| compound | case | theory | remark | shortest P-Ru distance from the solute [Å] | shortest P-Al distance from the solute [Å] | Bader charge of the P solute [e] | Voronoi volume of the P solute [Å³] |
|---|---|---|---|---|---|---|---|
| P substitution for Al at the coincidence-lattice interface between RuAl(110) and O-terminated α-quartz SiO$_2$(0001) | most stable solute position, Γ = 1/1.26 atoms/nm², 10:6 interface supercell, twisted by 0°, SiO$_2$ lattice strained 1.1% and -1% | r2SCAN | an idealized interface, with no sites tried inside the SiO2; the partner has distorted; may not be fully relaxed; the host has moments that may be an artifact; the interface was relaxed in a higher electronic state | 2.30 | 2.79 | -0.28 | 12.6 |